Calculated properties

orthorhombic Tl2Cu2GeTe4 (space group Ibam), neutral copper vacancy defect (Vac_{Cu}), Cu-rich limit
functional: r²SCAN
defect formation energy: 0.18 eV

monoclinic Ag2Ga2TeSe3 (space group C2), neutral silver vacancy defect (Vac_{Ag}), Ag-rich limit
functional: r2SCAN+rVV10
defect formation energy: 0.49 eV

rhombohedral Y3Hf5N8 (space group R-3m), neutral nitrogen vacancy defect (Vac_{N}), N-rich limit
functional: r²SCAN
defect formation energy: 4.12 eV

NaFe(SeO3)2 (space group Pna21), neutral Fe vacancy, Fe-rich
functional: r2SCAN+U
defect formation energy: 8.22 eV

monoclinic InIrO4 (space group P2/c), neutral oxygen vacancy defect (Vac_{O}), O-rich limit
functional: r²SCAN
defect formation energy: 2.91 eV

cubic perovskite strontium hafnium oxide, neutral oxygen vacancy defect (Vac_{O}), O-rich limit
functional: r²SCAN
defect formation energy: 6.81 eV

tetragonal Ti3Ge2 (space group P4/mbm), neutral titanium vacancy defect (Vac_{Ti}), Ti-rich limit
functional: r²SCAN
defect formation energy: 2.91 eV

orthorhombic K2Pd3Se4 (space group Fddd), neutral selenium vacancy defect (Vac_{Se}), Se-rich limit
functional: r²SCAN
defect formation energy: 2.08 eV

monoclinic Ca2PtIrO6 (space group P21/c), neutral oxygen vacancy defect (Vac_{O}), O-rich limit
functional: r²SCAN
defect formation energy: 2.96 eV

tetragonal AgCuInGaTe4 (space group I-4), neutral silver vacancy defect (Vac_{Ag}), Ag-rich limit
functional: r2SCAN+rVV10
defect formation energy: 0.29 eV

K2GeTeO6 (space group R3), neutral O vacancy, O-rich
functional: HSE06
defect formation energy: 2.47 eV

BiGeTe3 (space group P-31m), neutral Te vacancy, Te-rich
functional: r²SCAN
defect formation energy: 1.16 eV

orthorhombic Rb2CuTaSe4 (space group Fddd), neutral copper vacancy defect (Vac_{Cu}), Cu-rich limit
functional: r²SCAN
defect formation energy: 1.56 eV

orthorhombic Sc4AsTe3 (space group Cmmm), neutral tellurium vacancy defect (Vac_{Te}), Te-rich limit
functional: r²SCAN
defect formation energy: 3.57 eV

chalcopyrite zinc tin diphosphide (space group I-42d), neutral zinc vacancy defect (Vac_{Zn}), Zn-rich limit
functional: r2SCAN+rVV10
defect formation energy: 3.19 eV

orthorhombic BaGa2Se4 (space group Fddd), neutral selenium vacancy defect (Vac_{Se}), Se-rich limit
functional: r2SCAN+rVV10
defect formation energy: 2.73 eV

monoclinic Sc3Zr4N8 (space group C2/m), neutral nitrogen vacancy defect (Vac_{N}), N-rich limit
functional: r²SCAN
defect formation energy: 2.62 eV

orthorhombic Ca2Au3As (space group Cmce), neutral calcium vacancy defect (Vac_{Ca}), Ca-rich limit
functional: r²SCAN
defect formation energy: 3.08 eV

orthorhombic GdAuZn2 (space group Cmcm), neutral gold vacancy defect (Vac_{Au}), Au-rich limit
functional: r²SCAN
defect formation energy: 2.20 eV

cubic Ba2ZnReO6 (space group Fm-3m), neutral oxygen vacancy defect (Vac_{O}), O-rich limit
functional: r²SCAN
defect formation energy: 4.84 eV

Mg3Pt (space group P63/mmc), neutral Pt vacancy, Pt-rich
functional: r²SCAN
defect formation energy: 2.99 eV

tetragonal CaPd2As2 (space group I4/mmm), neutral calcium vacancy defect (Vac_{Ca}), Ca-rich limit
functional: r²SCAN
defect formation energy: 3.41 eV

orthorhombic CaPtAl2 (space group Cmcm), neutral aluminum vacancy defect (Vac_{Al}), Al-rich limit
functional: r²SCAN
defect formation energy: 2.12 eV

zincblende cadmium(II) selenide (space group F-43m), neutral cadmium vacancy defect (Vac_{Cd}), Cd-rich limit
functional: r2SCAN+rVV10
defect formation energy: 3.79 eV

orthorhombic In3AlN4 (space group Pmn21), neutral aluminum vacancy defect (Vac_{Al}), Al-rich limit
functional: r²SCAN
defect formation energy: 8.41 eV

orthorhombic MgZn2O3 (space group Imm2), neutral oxygen vacancy defect (Vac_{O}), O-rich limit
functional: HSE06
defect formation energy: 4.54 eV

monoclinic Ba2Pt2In (space group C2/c), neutral barium vacancy defect (Vac_{Ba}), Ba-rich limit
functional: r²SCAN
defect formation energy: 2.29 eV

monoclinic Ga3AlN4 (space group Pm), neutral gallium vacancy defect (Vac_{Ga}), Ga-rich limit
functional: r²SCAN
defect formation energy: 7.46 eV

clinopyroxene NaTiSi2O6, neutral oxygen vacancy defect (Vac_{O}), O-rich limit
functional: r²SCAN
defect formation energy: 5.89 eV

monoclinic La3YSc4O12 (space group Pm), neutral oxygen vacancy defect (Vac_{O}), O-rich limit
functional: r²SCAN
defect formation energy: 6.87 eV

trigonal InRu2O6 (space group P-3m1), neutral oxygen vacancy defect (Vac_{O}), O-rich limit
functional: r²SCAN
defect formation energy: 3.20 eV

monoclinic Gd5Si2BO13 (space group Pm), neutral oxygen vacancy defect (Vac_{O}), O-rich limit
functional: r²SCAN
defect formation energy: 6.61 eV